Calculated properties

| crystal | system | method | remark | O 1s XPS binding energy shift (initial-state approximation) referenced to the mean of all O sites in the defect-free film [eV] | defect-induced initial-state shift in the O 1s binding energy of the same atom [eV] |
|---|---|---|---|---|---|
| amorphous InGaZnO4 of low density (4.75 g/cm³) | O atom (bonded to 2 Ga and 2 Zn; to 1 In, 2 Ga and 1 Zn without the defect; 3.28 Å from the defect) at interstitial H (charge -1; as H on metal; nearest metals In at 1.8 Å, Ga at 2.7 Å, Zn at 2.8 Å, Ga at 3.1 Å and In at 3.3 Å) | DFT-r2SCAN | not checked against measurements; a learned potential made the glass; usually not the lowest form at this charge; without the cell's charged background, about 0.2 eV higher per unit of positive charge; with the core hole its sign may differ | 0.49 | -0.15 |